With r²SCAN, we obtain for NbNi5 (space group F-43m, cubic) an enthalpy of formation of -0.18 eV atom⁻¹.
With r²SCAN, we obtain for LiMgNaSe2 (space group P3m1, trigonal) an enthalpy of formation of -1.43 eV atom⁻¹.